Computed values

r2SCAN gives a Ga atom (neighbours O at 1.86, 1.86 and 1.89 Å; H at 1.57 Å; nearest metal In at 2.97 Å; 1.57 Å from the defect) at an O vacancy holding one H (charge +1; as H on metal; the missing O was bonded to 2 In and 1 Ga; nearest metals Ga at 1.7 Å, In at 2.1 Å, Zn at 3.3 Å, In at 3.4 Å and In at 3.6 Å) in low-density amorphous InGaZnO$_4$ (4.75 g/cm³) (remark: such values missed their lab check; a learned potential made the glass; includes a lasting rearrangement of the glass) a ⁷¹Ga NMR quadrupolar coupling parameter C_Q of -17.9 MHz and an electric field gradient asymmetry parameter of 0.32.